Calculated properties

PET-MAD, in a cluster expansion on structures that the potential relaxed and DFT didn't run on CaMgO6Ti2 (space group #146), pair: Ca Mg finished: disordering temperature from a cluster expansion fitted to a machine-learning potential = 1190 K, onset temperature of the fully disordered phase (ML-potential cluster expansion) = 1260 K, anti-site defect concentration at T = 1000 K (MLIP-trained CE) = 8.3 %, ordering energy ΔE_ord (CE trained on ML potential energies) = 13 meV/atom
PET-MAD, in a cluster expansion on structures that the potential relaxed and DFT didn't run on HgMgSe4Zn2 (space group #82), pair: Hg Zn finished: disordering temperature from a cluster expansion fitted to a machine-learning potential = 250 K, onset temperature of the fully disordered phase (ML-potential cluster expansion) = 260 K, anti-site defect concentration at T = 1000 K (MLIP-trained CE) = 65.2 %, ordering energy ΔE_ord (CE trained on ML potential energies) = 6 meV/atom